Computed values

## amorphous SiO2 with 4.1 OH per nm², O atom (in H3OSi; bonded to H and Si; accepting an H bond from O, donating an H bond to O) of the adsorbed product of the step O-SiH2I* + H2O → O-SiH2(OH)* + HI (earlier: SiH2I2 binds at O-H and loses I as HI), coverage 0.69 per nm²
HSE06 ΔSCF on r²SCAN+rVV10 geometries results
remark: its lab check passed, but had no case like this; one small patch, and a learned potential made the glass; the surface is metastable, as it has a lower form; the product may have lower forms
core-level O 1s binding energy (from the vacuum level of the adsorbate-free surface, calibrated to one measured line): 538.34 eV
core-level O 1s binding-energy shift (relative to the substrate's own line): 0.17 eV